r²SCAN predicts that As2BrCa4H (R-3m) (ordered R-3m structure with 20% unlike-atom pairs) has a density of states within about 0.4 eV of the Fermi level of 0.604 states/eV per atom.

PBEsol predicts that Be3HgSe7Zn3 (R3m) has a volume of 20.8 Å³ per atom.

BEEF-vdW gives Gd3InO (Pm-3m) a volume of 23.4 Å³ per atom.

LDA gives Mg4CuGa (I422) (+2.4% biaxial strain in the (110) plane) a density of states within about 0.2 eV of the Fermi level of 0.353 states/eV per atom.

HSE06+D3 gives C3H9ClGe (P21/m) a mean distance from the Ge site to its 3 nearest neighbours of 1.931 Å.

PBEsol predicts that ordered Zn0.4Cd0.2Hg0.4Se0.4Te0.6 (P1) (ordered P1 structure with 54% unlike-atom pairs) has a volume of 29.3 Å³ per atom.

r2SCAN+D3(BJ) gives C12H4Br4O2 (P21/c) (at p = 2 GPa) (remark: without LO-TO splitting) a highest zone-center phonon frequency of 3232 cm⁻¹.

mBEEF predicts that BaAu2GeS2Se2 (P21212) has a calculated band gap of 1.29 eV.

OFR2 gives Nb5Pb (Cmmm) a density of states within about 0.2 eV of the Fermi level of 0.849 states/eV per atom.

r²SCAN predicts that Pt4CuZn3 (I4/mmm) (+3% biaxial strain in the (110) plane) has a lattice constant a of 4.032 Å, a lattice constant c of 14.32 Å, a density of 14.86 g/cm³, a mean distance to the nearest neighbour of 2.692 Å, a shortest distance from Pt to its first shell of neighbours of 2.691 Å and a longest distance from Pt to its first shell of neighbours of 2.925 Å.

optB88-vdW predicts that MoSe2 (C2/m) (remark: doubtful: it includes the strain energy of another functional's geometry) has a formation energy of -0.56 eV per atom. In the lab, MoSe2 (P63/mmc) shows a formation enthalpy of -234.4 kJ/mol (298 K, fluorine combustion calorimetry).

r2SCAN-L gives TiRhCu2 (I4/mmm) (-1.5% uniaxial strain along [100]) a density of states within about 0.2 eV of the Fermi level of 0.419 states/eV per atom and a mean Fermi velocity of 3.750 10⁵ m/s.